Computed values

Compound  Case  Method  Remark  Result
elementary step AlH3F* + * → AlH3* + F* on Ru(0001)  -  harmonic transition-state theory on RPBE//rev-vdW-DF2  -  log10 of the forward rate coefficient in s⁻¹ at 200 °C -9.8; log10 of the forward rate coefficient in s⁻¹ at 300 °C -5.8; log10 of the forward rate coefficient in s⁻¹ at 400 °C -3.0; log₁₀(k_−1/s⁻¹), reverse step, per site with θ = 1 for each reacting adsorbate, T = 300 °C 11.3
wurtzite GaN doped with 16.7% In on the cation sites  (0001)-oriented film at +2% biaxial strain, single Ga40In8N48 special quasirandom structure  r2SCAN+rVV10  not checked against measurements  ε_⊥^S (static, E ⊥ c) 10.79; static dielectric tensor component ε_33 at fixed strain 11.52